## H transfer from HCOOH* to Me-amd* to form HMe-amd* and HCOO* on Rh(111), HMe-amd: N,N'-dimethylacetamidine, Me-amd: N,N'-dimethylacetamidinate
r2SCAN+rVV10//rev-vdW-DF2 results
remark: the same calculation in rev-vdW-DF2 missed its lab check; the slab's lower magnetic state isn't used
reaction barrier referenced to the separately adsorbed reactants: 0.24 eV

## the reaction Ru(dmpd)* + H* → Ru* + Hdmpd* on Ru(0001), Hdmpd: 2,4-dimethyl-1,3-pentadiene, dmpd: 2,4-dimethylpentadienyl
optB88-vdW//rev-vdW-DF2 results
remark: the same calculation in rev-vdW-DF2 missed its lab check; the saddle is only one stage's, and another may be higher; DFT didn't follow the whole path
reaction barrier referenced to the separately adsorbed reactants: 1.17 eV

## surface reaction CH<sub>2</sub>CHC(O)CHCHCCH(ads) + O(ads) → CHCHC(O)CHCHCCH(ads) + OH(ads) on Mo(110)
RPBE//rev-vdW-DF2 results
reaction barrier referenced to the separately adsorbed reactants: 1.51 eV

## reaction Ir(EtCp)(CO)2* + O* → Ir(EtCp)(CO)* + CO2* on Ir(111)
RPBE//rev-vdW-DF2 results
remark: only an estimate, as no saddle converged
reaction barrier referenced to the separately adsorbed reactants: 0.20 eV